Calculated properties

crystal & symmetry & case & functional & result \\
\hline
orthorhombic tungsten tetraboride (WB₄) & Immm & under +1.5% of biaxial strain in the (001) plane & DFT-PBE & electronic DOS in a window of about ±0.4 eV centered on the Fermi energy 0.110 states/eV per atom \\
L12 Pt₃Ni & - & Pt_Ni (q = 0) defect, 32-atom cell, Pt-rich & DFT-PBE & E_f 0.13 eV \\